DFT results

formula  system  method  F-Al Mayer bond order (additional bond between the two reactants)  total Hirshfeld charge on the first reactant's atoms [e]
TaH2F3···AlH2F product complex formed by gas-phase ligand exchange between TaHF4 and AlH3  in the singlet electronic state  ωB97X-D3(BJ)  0.61  -0.19